Calculated properties

We ran r2SCAN ΔSCF on r2SCAN+rVV10 geometries on an N atom (in H3N2; bonded to H and N, and to 2 Cu of the surface) of the adsorbed product of the step N2H4 → NHNH2* + H* (N2H4 dissociates at a bond to H) on pristine copper (111) substrate (areal coverage of 1.14 per square nanometer) (remark: not checked against measurements; the product may have lower forms) and found that its EB(N 1s) + Φ(adsorbate-free surface) − EB(N 1s, N bonded to 2 H and N in N2H4 gas) is -2.52 eV, its initial-state contribution to the N 1s core-level shift relative to N bonded to 2 H and N in gas-phase N2H4 (work function of the adsorbate-free surface added) is 1.54 eV and its final-state part of ΔBE(N 1s) vs. N bonded to 2 H and N in N2H4(g) (work function Φ of the adsorbate-free surface added) is -4.06 eV.
When an In atom (bonded to 6 O at 2.08 to 2.31 Å) in a-In–Ga–Zn–O with cation ratio In:Ga:Zn = 3:2:1 (sample 5, generated by quenching, no defect introduced) is calculated with r2SCAN with semicore states (remark: such values missed their lab check, which had only other elements; a learned potential made the glass), the ¹¹⁵In quadrupole coupling C_Q (eQV_zz/h) is 249 MHz.